Calculated properties

Compound  Case  Functional  Remark  Energy of substitutional B above the most favourable B configuration there [eV]  Energy penalty for interstitial occupancy by B relative to its most stable state there [eV]
migration of B along a Σ3 [1-10](112) symmetric tilt grain boundary in fcc-Rh  -  RPBE  the same calculation in r2SCAN missed its lab check  1.20  0.00
B diffusion along the coincidence interface of Cu(111) with Si-terminated 3C-SiC(111)  matched at 13:9 surface cells, rotated by 13.9°, SiC strained by -1.4% and -1.4%  RPBE  the same calculation in r2SCAN missed its lab check; an idealized interface  0.66  0.00